{"formula": "H(ads) on Mo(321) predosed with Br to 6.3 atoms per nm²", "case": "1.11 nm² cell", "xc": "r2SCAN+rVV10//rev-vdW-DF2", "remark": "the same calculation in rev-vdW-DF2 missed its lab check on clean surfaces", "formation energy (against H2(g)) [eV]": -0.76, "change in adsorption energy from the clean surface (positive if weaker) [eV]": 0.13}